{"formula": "MnVTe2", "sg": "R-3m", "case": "transition: Néel", "xc": "PBE+U linear response", "linear-response Curie–Weiss temperature Θ_CW [K]": 176, "magnon bandwidth from linear-response theory [meV]": 60, "spin-wave velocity (linear response) [km s⁻¹]": 2.0}